Simulation summary

PBEsol gives the (010) surface of AuCu5 [Cmmm] (11.0 Å film) a surface energy γ of 1.90 J m-2.